Calculations on AgInSb [I4mm, No. 107] with r2SCAN+SOC yield a density of states within about 0.2 eV of the Fermi level of 0.416 states/eV per atom and a mean Fermi velocity of 8.692 10⁵ m/s.
Measurements on LiReO4 (phase not stated) find a formation enthalpy of -1060.4 kJ/mol (298.15 K). Calculations on lithium perrhenate [I41cd, No. 110] with r2SCAN yield a formation energy of -2.00 eV/atom.